DFT results

Ge1 S1 Sn1 Te1 in Pmn21, No. 31 | r2SCAN+rVV10 | hole mass (harmonic mean over directions): 0.218 m_e | highest zone-centre vibration of the computed cell: 271.9 cm⁻¹